Calculated properties

With vdW-DF3-opt2, we obtain for ordered In₀.₇₅Al₀.₂₅Sb₀.₆₂₅P₀.₁₂₅As₀.₂₅ [Imm2] (remark: doubtful: it includes the strain energy of another functional's geometry) an energy of mixing ΔE_mix (reference states: In₃AlP₃As and In₃AlSb₃As, both in space group Amm2) of 18.95 meV per atom.